First-principles data

1. clean (-111)-oriented monoclinic ZrO2 surface, surface Zr atom (bonded to 6 O, and to Cl of the adsorbate; 1.4 Å below the adsorbate-free surface's top heavy atom; one of 2 alike) beside reacted AlCl3 (split into AlCl2 (on O and Zr) and Cl (on Zr)), adsorbed at an areal density of 0.75/nm²: PBEsol ΔSCF on r²SCAN+rVV10 geometries (remark: its lab check passed, but had no case like this; its calibration, in a metal, may not carry over; other products may be lower; less sure for a transition metal in a compound) core-level Zr 3d5/2 binding energy (from the vacuum level of the adsorbate-free surface, calibrated to one measured line) 186.42 eV
2. surface of dried amorphous SiO2, with exposed Si atoms under strain and 1.4 free OH per square nanometre, Zr atom (in C9H17N2Zr; bonded to 2 N and 5 C, and to O of the surface) of reacted ZrCp(NMe2)3 (split into C9H17N2Zr (on O) and C2H6N (on Si)), adsorbed at an areal density of 0.69/nm²: HSE06 ΔSCF on r²SCAN+rVV10 geometries (remark: its lab check passed, but had no case like this; one small patch, and a learned potential made the glass; the surface is metastable, as it has a lower form; its calibration, in a metal, may not carry over; other products may be lower; less sure for a transition metal in a compound) core-level Zr 3d5/2 binding energy (from the vacuum level of the adsorbate-free surface, calibrated to one measured line) 185.98 eV
3. clean (-111)-oriented monoclinic HfO2 surface, Zr atom (bonded to 4 Cl, and to 2 O of the surface) of intact adsorbed ZrCl4, adsorbed at an areal density of 0.76/nm²: r²SCAN ΔSCF on r²SCAN+rVV10 geometries (remark: its lab check passed, but had no case like this; partly dissociated, with a bond stretched by over 18%; its calibration, in a metal, may not carry over; less sure for a transition metal in a compound) core-level Zr 3d5/2 binding energy (from the vacuum level of the adsorbate-free surface, calibrated to one measured line) 187.53 eV
4. bare C54-TiSi2(001), Zr atom (bonded to 4 Cl, and to 2 Si and 2 Ti of the surface) of intact adsorbed ZrCl4, coverage 0.64 per nm²: PBEsol ΔSCF on r²SCAN+rVV10 geometries (remark: its lab check passed, but had no case like this; the thin slab distorts; the surface is metastable, as it has a lower form; partly dissociated, with a bond stretched by over 18%; its calibration, in a metal, may not carry over; less sure for a transition metal in a compound) core-level Zr 3d5/2 binding energy (from the Fermi level, calibrated to one measured line) 179.62 eV